r2SCAN run on Ca3Mg4La intermetallic (No. 123), (110) facet, 13.8 Å film finished: mean distance to the nearest neighbour = 3.367 Å, distance between the film's outermost nuclei = 11.29 Å, shortest distance between two atoms = 3.303 Å
PBEsol run on As1 La2 Ni2 P1 (11-20) surface (No. 187), 4.1 Å film finished: ionization energy = 3.4 eV
r²SCAN+SOC run on Zr3Pd5 intermetallic (No. 123), neutral missing Zr atom (14-fold site), 32-atom cell, Zr-rich (remark: doubtful: it includes the strain energy of another functional's geometry) finished: defect formation energy = 3.0 eV
PBEsol+DMFT run on niobium chromium sulfide NbCr2S6 (No. 12) finished: theoretical band gap = 0.0 eV
MACE-MPA-0 (machine-learned potential) run on sodium iridium oxide Na2IrO4 (No. 12) finished: bulk modulus = 63 GPa
PBEsol+DMFT run on ruthenium silver bismuth oxide RuAgBi2O6 (No. 146), neutral interstitial H atom, 30-atom cell finished: largest lasting moment of a d shell in the paramagnet = 2.360 μB, largest instantaneous moment of a d shell = 2.668 μB
MS-B86bl run on HfCr2Al5 (C2/m), Y substituting for Hf, 1 in 4 finished: density of states within about 0.4 eV of the Fermi level = 0.448 states/eV per atom, spin polarisation near the Fermi level = -17.83 %, net spin moment of the cell = 24.97 μB, largest spin moment on one atom = 3.170 μB
LDA run on platinum(II,IV) oxide (Pt3O4) (No. 223), (111) facet, 6.4 Å film finished: work function = 5.9 eV
r²SCAN+SOC run on IrRhAl4 intermetallic (No. 12) finished: density of states within about 0.2 eV of the Fermi level = 0.196 states/eV per atom
PBEsol run on WTiSiC3 (P3m1), (11-20) surface, 4.7 Å film finished: ionization energy = 4.5 eV
HSE06+D3 run on Hf4 S8 Te2 Zr1 (No. 12), two-dimensional crystal, 2 layers finished: theoretical smallest direct gap = 0.679 eV
GW (G0W0 from HSE06) run on Mg1 S2 Se1 Zn2 (No. 8), neutral antisite S on the Se sublattice, 36-atom cell finished: theoretical widest gap near the Fermi level = 3.835 eV, theoretical gap between filled and empty levels = 3.835 eV
r²SCAN+SOC run on TaNbW6 intermetallic (No. 123), Mo on the Ta site, 1 in 4 finished: density of states within about 0.4 eV of the Fermi level = 0.371 states/eV per atom
EAM (force field) run on TaMo intermetallic (No. 139), (110) facet, 4.8 Å film finished: surface energy = 2.5 J/m2
r2SCAN run on cobalt indium selenide Co4InSe8 (No. 119), P on the Se site (3-fold site), 1 in 16 finished: density of states within about 0.4 eV of the Fermi level = 0.434 states/eV per atom
PBEsol run on Li2NiCu9 intermetallic (No. 164) finished: density of states within about 0.4 eV of the Fermi level = 0.367 states/eV per atom, shear modulus (Hill average) = 44.67 GPa, Young's modulus (Hill average) = 120.5 GPa, energy of mixing from LiCu3 and NiCu3 in the Pm-3m structure = -12.27 meV/atom, Poisson's ratio (Hill average) = 0.349, longitudinal speed of sound in a polycrystal = 4.922 km/s